Computed values

We ran r2SCAN on Cu5In (P-62m) and found that its unscreened plasma energy of free electrons is 8.16 eV, its least unscreened plasma energy over polarisations is 7.73 eV, its lowest plasmon is 12.25 eV, its plasmonic quality −ε1/ε2 at 633 nm is 3.0, its sunlight absorbed by an opaque piece is 20 % and its daylight through a 10 nm film is 43 %.

We ran r2SCAN on CaCuAl6 (P4/mmm) and found that its unscreened plasma energy of free electrons is 4.48 eV, its least unscreened plasma energy over polarisations is 3.85 eV, its lowest plasmon is 14.35 eV, its sunlight absorbed by an opaque piece is 39 %, its daylight through a 10 nm film is 12 % and its width of hyperbolic range is 0.00 eV.

When LaPdGa3Ge (I4mm) is calculated with r2SCAN, the unscreened plasma energy of free electrons is 4.04 eV, the least unscreened plasma energy over polarisations is 2.56 eV, the lowest plasmon is 13.98 eV, the sunlight absorbed by an opaque piece is 39 %, the daylight through a 10 nm film is 19 % and the width of hyperbolic range is 0.00 eV.

When Y6BTe5 (C2/m) is calculated with r2SCAN+rVV10, the unscreened plasma energy of free electrons is 3.29 eV, the least unscreened plasma energy over polarisations is 3.21 eV, the lowest plasmon is 15.76 eV, the sunlight absorbed by an opaque piece is 66 %, the daylight through a 10 nm film is 60 % and the width of hyperbolic range is 0.00 eV.

We ran r2SCAN on BaPd2Al (R-3m) and found that its unscreened plasma energy of free electrons is 4.68 eV, its least unscreened plasma energy over polarisations is 2.51 eV, its lowest plasmon is 6.30 eV, its plasmonic quality −ε1/ε2 at 633 nm is 0.50, its sunlight absorbed by an opaque piece is 38 % and its daylight through a 10 nm film is 46 %.

We ran r2SCAN+rVV10 on AuGeTe3 (C2/m) and found that its unscreened plasma energy of free electrons is 2.50 eV, its least unscreened plasma energy over polarisations is 1.12 eV, its lowest plasmon is 16.04 eV, its sunlight absorbed by an opaque piece is 57 %, its daylight through a 10 nm film is 35 % and its width of hyperbolic range is 0.12 eV.

When YHgPb2 (P4/mmm) is calculated with r2SCAN, the unscreened plasma energy of free electrons is 6.93 eV, the least unscreened plasma energy over polarisations is 6.38 eV, the lowest plasmon is 12.45 eV, the plasmonic quality −ε1/ε2 at 633 nm is 0.71, the sunlight absorbed by an opaque piece is 26 % and the daylight through a 10 nm film is 22 %.

We ran r2SCAN on Ce2Ru2Pb (Cmmm) and found that its unscreened plasma energy of free electrons is 3.06 eV, its least unscreened plasma energy over polarisations is 1.73 eV, its lowest plasmon is 13.80 eV, its sunlight absorbed by an opaque piece is 41 %, its daylight through a 10 nm film is 16 % and its width of hyperbolic range is 0.00 eV.

We ran r2SCAN on Ta2Nb5Sn (I4/mmm) and found that its unscreened plasma energy of free electrons is 4.15 eV, its least unscreened plasma energy over polarisations is 3.60 eV, its lowest plasmon is 20.14 eV, its plasmonic quality −ε1/ε2 at 633 nm is 0.41, its sunlight absorbed by an opaque piece is 37 % and its daylight through a 10 nm film is 25 %.

When TaFe3B2 (P6/mmm) is calculated with r2SCAN, the unscreened plasma energy of free electrons is 3.15 eV, the least unscreened plasma energy over polarisations is 2.93 eV, the lowest plasmon is 8.45 eV, the plasmonic quality −ε1/ε2 at 633 nm is 0.00, the sunlight absorbed by an opaque piece is 39 % and the daylight through a 10 nm film is 22 %.

When CoIr5Ga4 (P4/mmm) is calculated with r2SCAN, the unscreened plasma energy of free electrons is 4.01 eV, the least unscreened plasma energy over polarisations is 3.42 eV, the lowest plasmon is 20.27 eV, the sunlight absorbed by an opaque piece is 46 %, the daylight through a 10 nm film is 23 % and the width of hyperbolic range is 0.00 eV.

We ran r2SCAN on Hf2Ni6Pt (C2/m) and found that its unscreened plasma energy of free electrons is 3.48 eV, its least unscreened plasma energy over polarisations is 3.20 eV, its lowest plasmon is 13.85 eV, its plasmonic quality −ε1/ε2 at 633 nm is 0.10, its sunlight absorbed by an opaque piece is 38 % and its daylight through a 10 nm film is 20 %.

When HfCo4Sn (F-43m) is calculated with r2SCAN, the unscreened plasma energy of free electrons is 2.10 eV, the lowest plasmon is 16.32 eV, the plasmonic quality −ε1/ε2 at 633 nm is 0.01, the sunlight absorbed by an opaque piece is 40 %, the daylight through a 10 nm film is 16 % and the mean interband ε2 from 800 to 2500 nm is 42.

We ran r2SCAN on ScIrZn (Cmcm) and found that its unscreened plasma energy of free electrons is 4.26 eV, its least unscreened plasma energy over polarisations is 3.30 eV, its lowest plasmon is 13.29 eV, its plasmonic quality −ε1/ε2 at 633 nm is 0.11, its sunlight absorbed by an opaque piece is 42 % and its daylight through a 10 nm film is 32 %.

We ran r2SCAN on Pd8PtAl2 (C2/m) and found that its unscreened plasma energy of free electrons is 3.37 eV, its least unscreened plasma energy over polarisations is 3.09 eV, its plasmonic quality −ε1/ε2 at 633 nm is 0.47, its sunlight absorbed by an opaque piece is 33 %, its daylight through a 10 nm film is 21 % and its width of hyperbolic range is 0.00 eV.

We ran r2SCAN+rVV10 on TlInBi (P-6m2) and found that its unscreened plasma energy of free electrons is 6.72 eV, its least unscreened plasma energy over polarisations is 6.53 eV, its lowest plasmon is 11.09 eV, its plasmonic quality −ε1/ε2 at 633 nm is 0.54, its sunlight absorbed by an opaque piece is 25 % and its daylight through a 10 nm film is 17 %.